RPBE//r2SCAN+rVV10 gives the etch reaction ZnCl2(s) + 2 THF(g) → ZnCl2(THF)2(g) of bulk ZnCl2 crystal (Pna21) (remark: only r2SCAN+rVV10 has a lab check's verdict) an overall ΔE per removed atom of -0.09 eV.
r2SCAN+rVV10 gives the reaction Ir* + Hacac(g) → Ir(acac)(g) + 0.5 H2(g) at the added Ir atom (originally bonded to 3 Ir) on Ir(111) with an adatom (lateral cell area of 1.59 nm²) (remark: not checked against measurements) an overall ΔE per removed atom of 3.66 eV.
RPBE//r2SCAN+rVV10 gives the reaction Sc* + 3 Hacac(g) → Sc vacancy holding 3 H + Sc(acac)3(g) at a top Sc atom (originally bonded to 5 O) on clean (111) surface of bixbyite Sc2O3 (lateral cell area of 1.67 nm²) (remark: r2SCAN+rVV10 missed its lab check on which materials etch; the last uptake includes an O atom's return to its site) an overall ΔE per removed atom of -1.13 eV.
HSE06-D3(BJ)//r2SCAN+rVV10 predicts that the reaction Al* + 3 F* + 3 Ga(NMe2)3(g) → Al vacancy + Al(NMe2)3(g) + 3 GaF(NMe2)2(g) at a top Al atom (originally bonded to 3 O and 3 F) on surface-fluorinated α-Al2O3(0001), 15.3 F nm⁻² (lateral cell area of 1.37 nm²) (remark: r2SCAN+rVV10 missed its lab check on which materials etch; the last uptake includes an O atom's return to its site) has an overall ΔE per removed atom of 5.53 eV.
r2SCAN+rVV10 gives the reaction La* + 3 F* + 3 H(Me2amd)(g) → La vacancy + La(Me2amd)3(g) + 3 HF(g) (Me2amd = N,N'-dimethylacetamidinate) at a top La atom (originally bonded to 9 F) on LaF3(0001) slab (lateral cell area of 1.33 nm²) (remark: this method missed its lab check on which materials etch) an overall ΔE per removed atom of 8.10 eV.
HSE06-D3(BJ)//r2SCAN+rVV10 gives the reaction Cu* + HCOOH(g) → Cu vacancy holding 1 H + Cu(HCOO)(g) at a top Cu atom (originally bonded to 1 O) on clean Cu2O(111) surface (lateral cell area of 1.24 nm²) (remark: r2SCAN+rVV10 missed its lab check on which materials etch; its electronic state is in doubt) an overall ΔE per removed atom of 3.03 eV.
r2SCAN+rVV10 gives the etch reaction HfF4(s) + 4 CH3OH(g) → Hf(OCH3)4(g) + 4 HF(g) of bulk HfF4 crystal (C2/c) an overall ΔE per removed atom of 4.61 eV.
RPBE//r2SCAN+rVV10 predicts that the reaction Mg* + 2 Cl* + 2 HBr(g) → Mg vacancy + MgBr2(g) + 2 HCl(g) at a top Mg atom (originally bonded to 5 Cl) on MgCl2(10-14) (1.56 nm² cell) (remark: r2SCAN+rVV10 missed its lab check on which materials etch) has an overall ΔE per removed atom of 1.81 eV.
rev-vdW-DF2//r2SCAN+rVV10 gives the etch reaction Cu(s) + 2 HCl(g) + 2 N2H4(g) → CuCl2(N2H4)2(g) + H2(g) of bulk Cu (Fm-3m) (remark: only r2SCAN+rVV10 has a lab check's verdict) an overall ΔE per removed atom of -0.91 eV.
r2SCAN+rVV10 predicts that the reaction Sn* + 4 F* + SiH4(g) → Sn vacancy + SnHF3(g) + SiH3F(g) at a top Sn atom (originally bonded to 5 O and 1 F) on fluorinated (110)-oriented rutile SnO2 with a surface fluorine concentration of 9.3 atoms nm⁻² (lateral cell area of 1.29 nm²) (remark: this method missed its lab check on which materials etch; sensitive to the slab's thickness) has an overall ΔE per removed atom of 4.93 eV.
r2SCAN+rVV10 predicts that the reaction Sr* + 2 F* + Si(CH3)3(OCH3)(g) → Sr vacancy + SrF(OCH3)(g) + SiF(CH3)3(g) at a top Sr atom (originally bonded to 7 F) on SrF2(111) (1.29 nm² cell) (remark: this method missed its lab check on which materials etch) has an overall ΔE per removed atom of 6.96 eV.
HSE06-D3(BJ)//r2SCAN+rVV10 predicts that the etch reaction SnF4(s) + Hacac(g) → SnF3(acac)(g) + HF(g) of bulk SnF4 crystal (I4/mmm) (remark: only r2SCAN+rVV10 has a lab check's verdict) has an overall ΔE per removed atom of 1.28 eV.
HSE06-D3(BJ)//r2SCAN+rVV10 predicts that the reaction Ga* + 3 F* + H2(g) → Ga vacancy + GaHF2(g) + HF(g) at a top Ga atom (originally bonded to 3 F and 2 O) on fluorinated β-Ga2O3(010) with 11.6×10¹⁴ F/cm² (lateral cell area of 1.37 nm²) (remark: r2SCAN+rVV10 missed its lab check on which materials etch; the surface is metastable, as it has a lower form) has an overall ΔE per removed atom of 4.54 eV.
HSE06-D3(BJ)//r2SCAN+rVV10 gives the reaction Zr* + 4 F* + 2 PMe3(g) → Zr vacancy + ZrF4(PMe3)2(g) at a top Zr atom (originally bonded to already come out onto the surface, 6.4 Å from its site, and has 6 F) on F-terminated m-ZrO2(-111) (18.0 F nm⁻²) (surface: rebuilt, cell area: 1.33 nm²) (remark: not checked against measurements; the surface has many rebuilt forms, and lower ones may exist; the surface is metastable, as it has a lower form) an overall ΔE per removed atom of 0.83 eV.
ωB97M-V//r2SCAN+rVV10 predicts that the reaction In* + 3 F* + 2 PMe3(g) → In vacancy + InF3(PMe3)2(g) at a top In atom (originally bonded to 6 F) on InF3(01-12) slab (lateral cell area of 1.17 nm²) (remark: not checked against measurements) has an overall ΔE per removed atom of 2.24 eV.
RPBE//r2SCAN+rVV10 predicts that the reaction Zr* + 4 F* + 4 Al(CH3)3(g) → Zr vacancy + Zr(CH3)4(g) + 4 AlF(CH3)2(g) at a top Zr atom (originally bonded to 6 F) on β-ZrF4 (-111) surface (lateral cell area of 1.80 nm²) (remark: r2SCAN+rVV10 missed its lab check on which materials etch) has an overall ΔE per removed atom of 2.06 eV.